We ran PBEsol on wurtzite AlN with Mg on 8.33% of the cation sites and Si on 8.33% of the cation sites (stress-free, one quasi-random Al40Mg4Si4N48 cell, lowest unconstrained path found for polarization reversal in 48 formula units) (remark: not checked against measurements) and found that its transition-state energy for polarization switching, relative to the initial polar state is 84.3 meV per formula unit.

We ran r²SCAN on wurtzite-type Al₀.₇₅Sc₀.₂₅N with yttrium substituted on 16.7% of the cation sites (stress-free, one quasi-random Al28Sc12Y8N48 cell, uniform polarization reversal through the layered hexagonal structure) (remark: not checked against measurements) and found that its transition-state energy for polarization switching, relative to the initial polar state is 126.6 meV per formula unit and its ΔE between final and initial polarization states, E_final − E_initial, with dopants kept on their original sites is -2.2 meV per formula unit.

When wurtzite-type Al₀.₆₇Sc₀.₃₃N with yttrium substituted on 8.33% of the cation sites ((0001) film at -3% biaxial strain, one quasi-random Al28Sc16Y4N48 cell, uniform polarization reversal through the layered hexagonal structure) is calculated with r²SCAN+rVV10 (remark: not checked against measurements), the transition-state energy for polarization switching, relative to the initial polar state is 399.3 meV per formula unit and the ΔE between final and initial polarization states, E_final − E_initial, with dopants kept on their original sites is 7.1 meV per formula unit.

When wurtzite-type AlN with boron substituted on 8.33% of the cation sites ((0001) film at +2% biaxial strain, one quasi-random Al44B4N48 cell, uniform polarization reversal through the layered hexagonal structure) is calculated with LDA (remark: not checked against measurements), the transition-state energy for polarization switching, relative to the initial polar state is 267.6 meV per formula unit and the ΔE between final and initial polarization states, E_final − E_initial, with dopants kept on their original sites is 0.0 meV per formula unit.

We ran HSE06 on r²SCAN+rVV10 geometries on polar orthorhombic (Pca21) ZrO2 with Y on 6.25% of the cation sites and compensating vacancies on 1.56% of the O sites, with the dopants filling adjacent cation planes in turn, normal to the polar phase's b axis (stress-free, Zr30Y2O63 cell, uniform polarization reversal with oxygen crossing the cation planes, through Pbcm) (remark: not checked against measurements) and found that its transition-state energy for polarization switching, relative to the initial polar state is 166.0 meV per formula unit.

When wurtzite-type Ga₀.₇₅Sc₀.₂₅N with lanthanum substituted on 12.5% of the cation sites (stress-free, one quasi-random Ga30Sc12La6N48 cell, uniform polarization reversal through the layered hexagonal structure) is calculated with r²SCAN+rVV10 (remark: not checked against measurements), the transition-state energy for polarization switching, relative to the initial polar state is 232.0 meV per formula unit, the ΔE between final and initial polarization states, E_final − E_initial, with dopants kept on their original sites is 6.3 meV per formula unit and the switched charge density along c divided by two (Ps) is 108.5 μC cm⁻².

When polar orthorhombic (Pca21) ZrO2 with Mg on 3.12% of the cation sites and compensating vacancies on 1.56% of the O sites ((111) film at -2% biaxial strain, one quasi-random Zr31MgO63 cell, uniform polarization reversal with the polar and spacer layers swapping roles) is calculated with r²SCAN+rVV10 (remark: not checked against measurements), the transition-state energy for polarization switching, relative to the initial polar state is 39.3 meV per formula unit, the ΔE between final and initial polarization states, E_final − E_initial, with dopants kept on their original sites is 27.0 meV per formula unit, the switched charge density along c divided by two (Ps) is 53.8 μC cm⁻² and the projection of the spontaneous electric polarisation onto the film normal is 32.1 μC cm⁻².

When Si-substituted Pca2₁ HfO₂, 6.25% of cation sites (stress-free, one quasi-random Hf30Si2O64 cell, lowest unconstrained path found for polarization reversal in 32 formula units) is calculated with HSE06 on r²SCAN+rVV10 geometries (remark: not checked against measurements; the path passes a structure below both polar states), the transition-state energy for polarization switching, relative to the initial polar state is 12.4 meV per formula unit.

We ran PBEsol on cation–anion codoped Pca2₁ Hf₀.₅Zr₀.₅O₂ (Gd on 3.12% of cation sites, F on 1.56% of anion sites) (stress-free, one quasi-random Zr16Hf15GdO63F cell, uniform polarization reversal with the polar and spacer layers swapping roles) (remark: not checked against measurements; another path to the same state is lower) and found that its transition-state energy for polarization switching, relative to the initial polar state is 97.5 meV per formula unit.

When Al/Ta co-substituted Pca2₁ HfO₂ (Al on 3.12% of cation sites, Ta on 3.12% of cation sites) (stress-free, one quasi-random Hf30AlTaO64 cell, uniform polarization reversal through the tetragonal structure) is calculated with LDA (remark: not checked against measurements; the tetragonal structure is distorted), the transition-state energy for polarization switching, relative to the initial polar state is 68.9 meV per formula unit, the ΔE between final and initial polarization states, E_final − E_initial, with dopants kept on their original sites is -0.2 meV per formula unit and the switched charge density along c divided by two (Ps) is 55.1 μC cm⁻².

We ran LDA on wurtzite-type Al₀.₇₅Sc₀.₂₅N with yttrium substituted on 16.7% of the cation sites ((0001) film at -2% biaxial strain, one quasi-random Al28Sc12Y8N48 cell, uniform polarization reversal through the layered hexagonal structure) (remark: not checked against measurements) and found that its transition-state energy for polarization switching, relative to the initial polar state is 298.8 meV per formula unit and its ΔE between final and initial polarization states, E_final − E_initial, with dopants kept on their original sites is -2.7 meV per formula unit.

We ran PBEsol on wurtzite-type AlN with lithium substituted on 4.17% and titanium on 8.33% of the cation sites (stress-free, one quasi-random Al42Ti4Li2N48 cell, uniform polarization reversal through the layered hexagonal structure) (remark: not checked against measurements) and found that its transition-state energy for polarization switching, relative to the initial polar state is 121.1 meV per formula unit, its ΔE between final and initial polarization states, E_final − E_initial, with dopants kept on their original sites is -4.9 meV per formula unit and its switched charge density along c divided by two (Ps) is 129.8 μC cm⁻².

We ran r²SCAN on wurtzite ZnO with Mg on 16.7% of the cation sites ((0001) film at +2% biaxial strain, one quasi-random Zn40Mg8O48 cell, uniform polarization reversal through the layered hexagonal structure) (remark: not checked against measurements) and found that its transition-state energy for polarization switching, relative to the initial polar state is 130.2 meV per formula unit and its ΔE between final and initial polarization states, E_final − E_initial, with dopants kept on their original sites is -0.1 meV per formula unit.

We ran r²SCAN on polar orthorhombic (Pca21) Hf0.5Zr0.5O2 with Sn on 6.25% of the cation sites and uncompensated vacancies on 3.12% of the O sites (stress-free, one quasi-random Hf15Zr15Sn2O62 cell, uniform polarization reversal through the tetragonal structure) (remark: not checked against measurements; the tetragonal structure is distorted) and found that its transition-state energy for polarization switching, relative to the initial polar state is 61.3 meV per formula unit, its ΔE between final and initial polarization states, E_final − E_initial, with dopants kept on their original sites is 57.0 meV per formula unit and its switched charge density along c divided by two (Ps) is 41.6 μC cm⁻².

We ran r²SCAN on vacancy-compensated Y-doped Pca2₁ Hf₀.₅Zr₀.₅O₂, Y on 6.25% of cation sites and vacancies on 1.56% of O sites ((001) film at -2% biaxial strain, one quasi-random Hf15Zr15Y2O63 cell, uniform polarization reversal with oxygen crossing the cation planes, through Pbcm) (remark: not checked against measurements) and found that its transition-state energy for polarization switching, relative to the initial polar state is 146.6 meV per formula unit, its ΔE between final and initial polarization states, E_final − E_initial, with dopants kept on their original sites is 2.9 meV per formula unit and its switched charge density along c divided by two (Ps) is 66.6 μC cm⁻².

When wurtzite-type AlN with lutetium substituted on 33.3% of the cation sites ((0001) film at -2% biaxial strain, one quasi-random Al32Lu16N48 cell, uniform polarization reversal through the layered hexagonal structure) is calculated with r²SCAN (remark: not checked against measurements), the transition-state energy for polarization switching, relative to the initial polar state is 458.6 meV per formula unit, the ΔE between final and initial polarization states, E_final − E_initial, with dopants kept on their original sites is 2.8 meV per formula unit and the switched charge density along c divided by two (Ps) is 120.6 μC cm⁻².

When polar orthorhombic (Pca2_1) ZrO₂, Gd on 6.25% of cation sites, Sc on 6.25% of cation sites, compensating O vacancies on 3.12% of O sites (stress-free, one quasi-random Zr28Gd2Sc2O62 cell, uniform polarization reversal with oxygen crossing the cation planes, through Pbcm) is calculated with PBEsol (remark: not checked against measurements; a more distorted form of the stress-free polar phase is lower), the transition-state energy for polarization switching, relative to the initial polar state is 137.1 meV per formula unit, the ΔE between final and initial polarization states, E_final − E_initial, with dopants kept on their original sites is -2.4 meV per formula unit and the switched charge density along c divided by two (Ps) is 69.8 μC cm⁻².

When polar orthorhombic (Pca2_1) Hf₀.₅Zr₀.₅O₂, La on 3.12% of cation sites, Ga on 3.12% of cation sites, compensating O vacancies on 1.56% of O sites (stress-free, one quasi-random Hf15Zr15LaGaO63 cell, uniform polarization reversal with the polar and spacer layers swapping roles) is calculated with r²SCAN+rVV10 (remark: not checked against measurements; the band's highest image may be no saddle; another path to the same state is lower), the transition-state energy for polarization switching, relative to the initial polar state is 90.0 meV per formula unit.

We ran r²SCAN on wurtzite-type AlN with scandium substituted on 16.7% of the cation sites ((0001) film at -3% biaxial strain, one quasi-random Al40Sc8N48 cell, lowest unconstrained path found for polarization reversal in 48 formula units) (remark: not checked against measurements) and found that its transition-state energy for polarization switching, relative to the initial polar state is 80.8 meV per formula unit.

We ran r²SCAN on Ge-substituted Pca2₁ Hf₀.₅Zr₀.₅O₂, 6.25% of cation sites ((111) film at -1% biaxial strain, one quasi-random Hf15Zr15Ge2O64 cell, uniform polarization reversal through the tetragonal structure) (remark: not checked against measurements; the tetragonal structure is distorted) and found that its transition-state energy for polarization switching, relative to the initial polar state is 28.5 meV per formula unit, its ΔE between final and initial polarization states, E_final − E_initial, with dopants kept on their original sites is 5.1 meV per formula unit and its switched charge density along c divided by two (Ps) is 44.0 μC cm⁻².

When vacancy-compensated Ba-doped Pca2₁ ZrO₂, Ba on 3.12% of cation sites and vacancies on 1.56% of O sites ((111) film at -3% biaxial strain, one quasi-random Zr31BaO63 cell, lowest unconstrained path found for polarization reversal in 32 formula units) is calculated with LDA (remark: not checked against measurements), the transition-state energy for polarization switching, relative to the initial polar state is 18.6 meV per formula unit.

When polar orthorhombic (Pca21) HfO2 with Y on 12.5% of the cation sites and compensating vacancies on 3.12% of the O sites, with the dopants filling adjacent cation planes in turn, normal to the polar phase's a axis (stress-free, Hf28Y4O62 cell, lowest unconstrained path found for polarization reversal in 32 formula units) is calculated with LDA (remark: not checked against measurements), the transition-state energy for polarization switching, relative to the initial polar state is 47.0 meV per formula unit.

When wurtzite-type Al₀.₇₅Sc₀.₂₅N with gallium substituted on 16.7% of the cation sites ((0001) film at -3% biaxial strain, one quasi-random Al28Sc12Ga8N48 cell, lowest unconstrained path found for polarization reversal in 48 formula units) is calculated with r²SCAN+rVV10 (remark: not checked against measurements), the transition-state energy for polarization switching, relative to the initial polar state is 94.5 meV per formula unit.

When wurtzite-type AlN with magnesium substituted on 33.3% and tantalum on 16.7% of the cation sites (stress-free, one quasi-random Al24Mg16Ta8N48 cell, uniform polarization reversal through the layered hexagonal structure) is calculated with HSE06 on r²SCAN+rVV10 geometries (remark: not checked against measurements), the transition-state energy for polarization switching, relative to the initial polar state is 19.6 meV per formula unit.

We ran r²SCAN on polar orthorhombic (Pca21) HfO2 with Zr on 50% of the cation sites, with the dopants filling adjacent cation planes in turn, normal to the polar phase's b axis (stress-free, Hf16Zr16O64 cell, uniform polarization reversal through the tetragonal structure) (remark: not checked against measurements) and found that its transition-state energy for polarization switching, relative to the initial polar state is 61.6 meV per formula unit, its ΔE between final and initial polarization states, E_final − E_initial, with dopants kept on their original sites is 0.0 meV per formula unit and its switched charge density along c divided by two (Ps) is 51.8 μC cm⁻².

When polar orthorhombic (Pca21) Hf0.5Zr0.5O2 with Gd on 6.25% of the cation sites, Ti on 3.12% of the cation sites and compensating vacancies on 1.56% of the O sites (stress-free, one quasi-random Zr15Hf14Gd2TiO63 cell, uniform polarization reversal with oxygen crossing the cation planes, through Pbcm) is calculated with LDA (remark: not checked against measurements), the transition-state energy for polarization switching, relative to the initial polar state is 137.9 meV per formula unit, the ΔE between final and initial polarization states, E_final − E_initial, with dopants kept on their original sites is 8.4 meV per formula unit and the switched charge density along c divided by two (Ps) is 67.4 μC cm⁻².

We ran HSE06 on r²SCAN+rVV10 geometries on polar orthorhombic (Pca21) Hf0.5Zr0.5O2 with Sc on 12.5% of the cation sites and compensating vacancies on 3.12% of the O sites (stress-free, one quasi-random Hf14Zr14Sc4O62 cell, lowest unconstrained path found for polarization reversal in 32 formula units) (remark: not checked against measurements) and found that its transition-state energy for polarization switching, relative to the initial polar state is 21.0 meV per formula unit.

When Si-substituted Pca2₁ Hf₀.₅Zr₀.₅O₂, 6.25% of cation sites ((111) film at -2% biaxial strain, one quasi-random Hf15Zr15Si2O64 cell, uniform polarization reversal with the polar and spacer layers swapping roles) is calculated with r²SCAN (remark: not checked against measurements), the transition-state energy for polarization switching, relative to the initial polar state is 11.3 meV per formula unit, the ΔE between final and initial polarization states, E_final − E_initial, with dopants kept on their original sites is -0.8 meV per formula unit and the switched charge density along c divided by two (Ps) is 37.9 μC cm⁻².

We ran HSE06 on r²SCAN+rVV10 geometries on polar orthorhombic (Pca2_1) ZrO₂, Gd on 6.25% of cation sites, Si on 3.12% of cation sites, compensating O vacancies on 1.56% of O sites (stress-free, one quasi-random Zr29Gd2SiO63 cell, uniform polarization reversal through the tetragonal structure) (remark: not checked against measurements) and found that its transition-state energy for polarization switching, relative to the initial polar state is 37.0 meV per formula unit.

We ran r²SCAN on Y-doped polar orthorhombic (Pca2_1) ZrO₂ with Y on 6.25% of cation sites, compensating vacancies on 1.56% and uncompensated vacancies on 1.56% of the O sites (stress-free, one quasi-random Zr30Y2O62 cell, uniform polarization reversal through the tetragonal structure) (remark: not checked against measurements) and found that its transition-state energy for polarization switching, relative to the initial polar state is 36.9 meV per formula unit, its ΔE between final and initial polarization states, E_final − E_initial, with dopants kept on their original sites is 21.5 meV per formula unit and its switched charge density along c divided by two (Ps) is 46.3 μC cm⁻².

When wurtzite-type AlN with magnesium substituted on 16.7% and tantalum on 8.33% of the cation sites ((0001) film at -1% biaxial strain, one quasi-random Al36Mg8Ta4N48 cell, lowest unconstrained path found for polarization reversal in 48 formula units) is calculated with r²SCAN (remark: not checked against measurements), the transition-state energy for polarization switching, relative to the initial polar state is 82.3 meV per formula unit.

We ran LDA on wurtzite-type AlN with zinc substituted on 16.7% and hafnium on 16.7% of the cation sites (stress-free, one quasi-random Al32Zn8Hf8N48 cell, uniform polarization reversal through the layered hexagonal structure) (remark: not checked against measurements) and found that its transition-state energy for polarization switching, relative to the initial polar state is 130.8 meV per formula unit, its ΔE between final and initial polarization states, E_final − E_initial, with dopants kept on their original sites is -8.4 meV per formula unit and its switched charge density along c divided by two (Ps) is 121.2 μC cm⁻².